Ag2 Si1 Sn1 Sr1 in I4mm, no. 107, using the SrMg₂SnSi cell parameters by LDA (remark: doubtful) → D(E) averaged from about 0.2 eV below to about 0.2 eV above EF 0.375 states/eV per atom
In1 Sb1 Sn1 in F4̄3m, no. 216 by r²SCAN → crystal density 6.089 g/cm^3, mean nearest-neighbor separation 3.157 Å, a 7.291 Å, average Sb-site bond length (4 nearest neighbors) 3.157 Å
ZrZnGa in C2/m by r²SCAN → E_form -0.56 eV per atom
Al1 Zr2 in I4/mcm, no. 140, +1.5% axial strain in the [100] direction by EAM (force field) → volume 21.4 A^3/atom